{"compound": "Al₂AgAsSe₂", "space_group": "I-4m2", "method": "optB88-vdW", "effective mass of electrons [m_0]": 0.12}
{"compound": "Cd₃GeI₈", "space_group": "R-3m", "method": "LDA", "effective mass of electrons [m_0]": 0.40}
{"compound": "IrBaCsH₆", "space_group": "F-43m", "method": "r²SCAN+SOC", "remark": "doubtful", "effective mass of electrons [m_0]": 1.15}
{"compound": "K₃HCl₂", "space_group": "P-3m1", "method": "GAM", "effective mass of electrons [m_0]": 0.49}
{"compound": "GaSbO4", "space_group": "C2/m", "method": "r2SCAN", "effective mass of electrons [m_0]": 0.26}
{"compound": "GaAsSiSe", "space_group": "P3m1", "method": "HSE06+D3(BJ)", "effective mass of electrons [m_0]": 0.36}
{"compound": "Sn₂Li₄Se₃STe₂", "space_group": "P1", "method": "PBEsol", "remark": "doubtful", "effective mass of electrons [m_0]": 0.51}
{"compound": "RuLaNaH₆", "space_group": "F-43m", "method": "r²SCAN+SOC", "effective mass of electrons [m_0]": 0.76}
{"compound": "Hg2Mg2S3Se", "space_group": "Pmm2", "method": "TM", "effective mass of electrons [m_0]": 0.15}
{"compound": "CsRb2NaF4", "space_group": "Imm2", "method": "r²SCAN+D3(BJ)", "effective mass of electrons [m_0]": 0.53}
{"compound": "PtNa₂S₂", "space_group": "Immm", "method": "OFR2", "remark": "doubtful", "effective mass of electrons [m_0]": 0.41}
{"compound": "PtZr₂HfS₈", "space_group": "C2/m", "method": "HSE06", "remark": "doubtful", "effective mass of electrons [m_0]": 0.43}
{"compound": "CdSbO2Cl", "space_group": "P21/m", "method": "r2SCAN", "effective mass of electrons [m_0]": 0.72}
{"compound": "Al₂RuHf", "space_group": "F-43m", "method": "MGGAC", "effective mass of electrons [m_0]": 0.33}
{"compound": "CsHI₂", "space_group": "C2/c", "method": "r²SCAN+rVV10", "effective mass of electrons [m_0]": 0.41}
{"compound": "YAcNa₂Te₄", "space_group": "P2/m", "method": "MS0", "remark": "doubtful", "effective mass of electrons [m_0]": 0.48}
{"compound": "Rb4RuO4", "space_group": "C2/m", "method": "r2SCAN", "remark": "doubtful", "effective mass of electrons [m_0]": 4.13}
{"compound": "Al₂BiLaO₆", "space_group": "I4mm", "method": "r2SCAN", "effective mass of electrons [m_0]": 0.35}
{"compound": "Zn₂NaKSb₂", "space_group": "P-3m1", "method": "LDA", "remark": "doubtful: it relaxed to a cell whose proportions differ from the given one's by over 8%", "effective mass of electrons [m_0]": 0.06}
{"compound": "AlB4N5", "space_group": "I-4m2", "method": "GFN1-xTB (tight binding)", "effective mass of electrons [m_0]": 2.21}
{"compound": "Ca₂SrN₂", "space_group": "P-3m1", "method": "r²SCAN+SOC", "effective mass of electrons [m_0]": 0.28}
{"compound": "Au₂AgLi₃At₆", "space_group": "P31m", "method": "PBEsol", "remark": "doubtful: the gap is so narrow that the bands may be inverted", "effective mass of electrons [m_0]": 0.05}
{"compound": "ZnCaSe₂", "space_group": "R-3m", "method": "WC", "remark": "doubtful", "effective mass of electrons [m_0]": 0.32}
{"compound": "MgBeSi₂As₄", "space_group": "I-42m", "method": "r²SCAN+SOC", "effective mass of electrons [m_0]": 0.18}